Calculations on a (101) film of TaAu (about 12 Å thick ({111} on the underlying cubic axes), with V for the outermost Ta) with HISS yield a density of states within about 0.2 eV of the Fermi level of 0.426 states/eV per atom, a spin polarisation near the Fermi level of -9.57 % and a largest spin moment on one atom of 2.820 μB.